{"formula": "amorphous InGaZnO4", "case": "O atom (bonded to 2 In, 1 Ga and 1 Zn; 2.50 Å from the defect) at an O vacancy holding one H (charge -1; as H on metal; the missing O was bonded to 2 In, 1 Ga and 1 Zn; nearest metals In at 2.1 Å, Ga at 2.1 Å, Zn at 2.2 Å, In at 2.3 Å and Zn at 3.3 Å)", "xc": "DFT (r2SCAN)", "remark": "not checked against measurements; a learned potential made the glass; it may ionize in a larger cell; metals trap two of the electrons, and in HSE06 such forms are almost never as stable as charge +1; without the cell's charged background, about 0.2 eV higher per unit of positive charge; with the core hole its sign may differ", "initial-state O 1s core-level binding energy shift relative to the O average in the defect-free film [eV]": 0.19, "initial-state O 1s core-level binding energy shift relative to the same atom in the defect-free structure [eV]": -0.15}
{"formula": "amorphous In-Ga-Zn oxide (In:Ga:Zn = 5:1:3)", "case": "O atom (bonded to 3 In; 3.32 Å from the defect) at an O vacancy holding two H (charge 0; as two H on metals; the missing O was bonded to 3 In and 1 Zn; nearest metals In at 2.0 Å, In at 2.5 Å, Zn at 2.5 Å, In at 2.7 Å and In at 2.8 Å)", "xc": "DFT (r2SCAN)", "remark": "not checked against measurements; a learned potential made the glass; includes a lasting rearrangement of the glass; with the core hole its sign may differ", "initial-state O 1s core-level binding energy shift relative to the O average in the defect-free film [eV]": -0.22, "initial-state O 1s core-level binding energy shift relative to the same atom in the defect-free structure [eV]": 0.16}
{"formula": "a-InGaO (In:Ga = 1:2)", "case": "O atom (bonded to 3 Ga; 1.74 Å from the defect) at an O vacancy (charge 0; the missing O was bonded to 1 In and 2 Ga; nearest metals Ga at 1.4 Å, Ga at 2.0 Å, In at 2.1 Å, Ga at 3.4 Å and Ga at 3.4 Å)", "xc": "DFT (r2SCAN)", "remark": "not checked against measurements; a learned potential made the glass; with the core hole its sign may differ", "initial-state O 1s core-level binding energy shift relative to the O average in the defect-free film [eV]": 0.56, "initial-state O 1s core-level binding energy shift relative to the same atom in the defect-free structure [eV]": 0.15}
{"formula": "a-InGaZnO (In:Ga:Zn = 1:1:2)", "case": "O atom (bonded to 1 In and 3 Zn; 3.73 Å from the defect) at an O vacancy (charge 0; the missing O was bonded to 1 In and 3 Zn; nearest metals In at 1.6 Å, Zn at 1.8 Å, Zn at 2.3 Å, Zn at 2.4 Å and Ga at 3.6 Å)", "xc": "DFT (r2SCAN)", "remark": "not checked against measurements; a learned potential made the glass; with the core hole its sign may differ", "initial-state O 1s core-level binding energy shift relative to the O average in the defect-free film [eV]": 0.22, "initial-state O 1s core-level binding energy shift relative to the same atom in the defect-free structure [eV]": 0.19}
{"formula": "a-InGaO (In:Ga = 1:5)", "case": "O atom (bonded to 3 Ga; 2.72 Å from the defect) at interstitial H (charge -1; as a hydroxyl; nearest metals Ga at 2.4 Å, Ga at 2.7 Å, In at 2.7 Å, Ga at 2.9 Å and Ga at 3.6 Å)", "xc": "DFT (r2SCAN)", "remark": "not checked against measurements; a learned potential made the glass; metals trap two of the electrons, and in HSE06 such forms are almost never as stable as charge +1; includes a lasting rearrangement of the glass; without the cell's charged background, about 0.2 eV higher per unit of positive charge; with the core hole its sign may differ", "initial-state O 1s core-level binding energy shift relative to the O average in the defect-free film [eV]": 0.50, "initial-state O 1s core-level binding energy shift relative to the same atom in the defect-free structure [eV]": 0.39}
{"formula": "a-InGaZnO (In:Ga:Zn = 1:2:1)", "case": "O atom (bonded to 1 In, 1 Ga and 2 Zn; 3.50 Å from the defect) at an O vacancy (charge +2; the missing O was bonded to 2 Ga and 1 Zn; nearest metals Zn at 2.2 Å, Ga at 2.3 Å, Ga at 2.6 Å, Zn at 3.3 Å and Zn at 3.5 Å)", "xc": "DFT (r2SCAN)", "remark": "not checked against measurements; a learned potential made the glass; without the cell's charged background, about 0.2 eV higher per unit of positive charge; with the core hole its sign may differ", "initial-state O 1s core-level binding energy shift relative to the O average in the defect-free film [eV]": 0.14, "initial-state O 1s core-level binding energy shift relative to the same atom in the defect-free structure [eV]": 0.04}
{"formula": "amorphous In-Zn oxide (In:Zn = 1:3)", "case": "O atom (bonded to 2 In and 2 Zn; 2.34 Å from the defect) at interstitial H (charge -1; as H on metal; nearest metals Zn at 1.6 Å, Zn at 1.7 Å, In at 2.7 Å, Zn at 2.7 Å and In at 2.8 Å)", "xc": "DFT (r2SCAN)", "remark": "not checked against measurements; a learned potential made the glass; usually not the lowest form at this charge; without the cell's charged background, about 0.2 eV higher per unit of positive charge; with the core hole its sign may differ", "initial-state O 1s core-level binding energy shift relative to the O average in the defect-free film [eV]": 0.13, "initial-state O 1s core-level binding energy shift relative to the same atom in the defect-free structure [eV]": -0.35}
{"formula": "a-InGaZnO (In:Ga:Zn = 1:3:2)", "case": "O atom (bonded to 2 Ga and 1 Zn; 3.99 Å from the defect) at interstitial H (charge -1; as a hydroxyl; nearest metals Zn at 2.6 Å, In at 2.6 Å, In at 2.7 Å, Ga at 3.0 Å and Ga at 3.1 Å)", "xc": "DFT (r2SCAN)", "remark": "not checked against measurements; a learned potential made the glass; metals trap two of the electrons, and in HSE06 such forms are almost never as stable as charge +1; without the cell's charged background, about 0.2 eV higher per unit of positive charge; with the core hole its sign may differ", "initial-state O 1s core-level binding energy shift relative to the O average in the defect-free film [eV]": 0.08, "initial-state O 1s core-level binding energy shift relative to the same atom in the defect-free structure [eV]": -0.04}
{"formula": "amorphous In-Ga-Zn oxide (In:Ga:Zn = 5:1:6)", "case": "O atom (bonded to 2 In and 2 Zn; 2.62 Å from the defect) at an O vacancy holding two H (charge +2; as one H on metal and a hydroxyl; the missing O was bonded to 2 In and 1 Ga; nearest metals Ga at 1.7 Å, In at 2.1 Å, Zn at 3.2 Å, In at 3.3 Å and Zn at 3.4 Å)", "xc": "DFT (r2SCAN)", "remark": "not checked against measurements; a learned potential made the glass; without the cell's charged background, about 0.2 eV higher per unit of positive charge; with the core hole its sign may differ", "initial-state O 1s core-level binding energy shift relative to the O average in the defect-free film [eV]": 0.20, "initial-state O 1s core-level binding energy shift relative to the same atom in the defect-free structure [eV]": 0.01}
{"formula": "a-InZnO (In:Zn = 1:1)", "case": "O atom (bonded to 1 In and 3 Zn; 2.84 Å from the defect) at an O vacancy holding one H (charge -1; as H on metal; the missing O was bonded to 1 In and 3 Zn; nearest metals Zn at 1.8 Å, Zn at 2.1 Å, In at 2.2 Å, Zn at 2.4 Å and Zn at 3.3 Å)", "xc": "DFT (r2SCAN)", "remark": "not checked against measurements; a learned potential made the glass; it may ionize in a larger cell; metals trap two of the electrons, and in HSE06 such forms are almost never as stable as charge +1; without the cell's charged background, about 0.2 eV higher per unit of positive charge; with the core hole its sign may differ", "initial-state O 1s core-level binding energy shift relative to the O average in the defect-free film [eV]": -0.18, "initial-state O 1s core-level binding energy shift relative to the same atom in the defect-free structure [eV]": -0.03}
{"formula": "amorphous Ga2O3", "case": "O atom (bonded to 3 Ga; 2.43 Å from the defect) at an O vacancy holding one H (charge +1; as H on metal; the missing O was bonded to 4 Ga; nearest metals Ga at 1.8 Å, Ga at 2.1 Å, Ga at 2.2 Å, Ga at 2.3 Å and Ga at 3.4 Å)", "xc": "DFT (r2SCAN)", "remark": "not checked against measurements; a learned potential made the glass; without the cell's charged background, about 0.2 eV higher per unit of positive charge; with the core hole its sign may differ", "initial-state O 1s core-level binding energy shift relative to the O average in the defect-free film [eV]": 0.19, "initial-state O 1s core-level binding energy shift relative to the same atom in the defect-free structure [eV]": 0.47}
{"formula": "a-InGaZnO (In:Ga:Zn = 10:1:1)", "case": "O atom (of a hydroxyl; neighbours In at 2.12 Å (which has 6 O), In at 2.27 Å (5 O), In at 2.31 Å (6 O); H at 1.002 Å; 1.0 Å from the defect) at interstitial H (charge +1; as a hydroxyl; nearest metals In at 2.7 Å, In at 2.7 Å, In at 2.8 Å, In at 2.8 Å and In at 2.9 Å)", "xc": "DFT (r2SCAN)", "remark": "not checked against measurements; a learned potential made the glass; without the cell's charged background, about 0.2 eV higher per unit of positive charge; with the core hole its sign may differ", "initial-state O 1s core-level binding energy shift relative to the O average in the defect-free film [eV]": 1.02, "initial-state O 1s core-level binding energy shift relative to the same atom in the defect-free structure [eV]": 1.50}
{"formula": "a-InGaZnO (In:Ga:Zn = 2:1:2)", "case": "O atom (neighbours Zn at 1.96 Å (which has 4 O), In at 2.08 Å (5 O), In at 2.09 Å (6 O); 3.01 Å from the defect) at an O vacancy (charge 0; the missing O was bonded to 1 In and 2 Ga; nearest metals Ga at 1.6 Å, Ga at 1.6 Å, In at 2.7 Å, Ga at 3.2 Å and Zn at 3.3 Å)", "xc": "DFT (r2SCAN)", "remark": "not checked against measurements; a learned potential made the glass; with the core hole its sign may differ", "initial-state O 1s core-level binding energy shift relative to the O average in the defect-free film [eV]": -0.32, "initial-state O 1s core-level binding energy shift relative to the same atom in the defect-free structure [eV]": -0.33}
{"formula": "amorphous In-Ga-Zn oxide (In:Ga:Zn = 3:1:2)", "case": "O atom (bonded to 3 In and 1 Zn; 3.61 Å from the defect) at an O vacancy holding one H (charge +1; as H on metal; the missing O was bonded to 2 In and 2 Zn; nearest metals Zn at 1.9 Å, In at 2.1 Å, In at 2.9 Å, Zn at 3.1 Å and Ga at 3.1 Å)", "xc": "DFT (r2SCAN)", "remark": "not checked against measurements; a learned potential made the glass; without the cell's charged background, about 0.2 eV higher per unit of positive charge; with the core hole its sign may differ", "initial-state O 1s core-level binding energy shift relative to the O average in the defect-free film [eV]": -0.21, "initial-state O 1s core-level binding energy shift relative to the same atom in the defect-free structure [eV]": -0.14}
{"formula": "a-InGaO (In:Ga = 1:1)", "case": "O atom (bonded to 1 In and 2 Ga; 3.15 Å from the defect) at interstitial H (charge +1; as a hydroxyl; nearest metals Ga at 2.4 Å, In at 2.7 Å, In at 2.8 Å, Ga at 3.1 Å and Ga at 3.3 Å)", "xc": "DFT (r2SCAN)", "remark": "not checked against measurements; a learned potential made the glass; without the cell's charged background, about 0.2 eV higher per unit of positive charge; with the core hole its sign may differ", "initial-state O 1s core-level binding energy shift relative to the O average in the defect-free film [eV]": 0.21, "initial-state O 1s core-level binding energy shift relative to the same atom in the defect-free structure [eV]": 0.32}
{"formula": "a-InGaZnO (In:Ga:Zn = 4:1:1)", "case": "O atom (bonded to 2 In and 1 Ga; 1.80 Å from the defect) at interstitial H (charge +1; as a hydroxyl; nearest metals Zn at 2.5 Å, In at 2.6 Å, Ga at 2.6 Å, In at 2.7 Å and In at 3.0 Å)", "xc": "DFT (r2SCAN)", "remark": "not checked against measurements; a learned potential made the glass; without the cell's charged background, about 0.2 eV higher per unit of positive charge; with the core hole its sign may differ", "initial-state O 1s core-level binding energy shift relative to the O average in the defect-free film [eV]": -0.24, "initial-state O 1s core-level binding energy shift relative to the same atom in the defect-free structure [eV]": -0.26}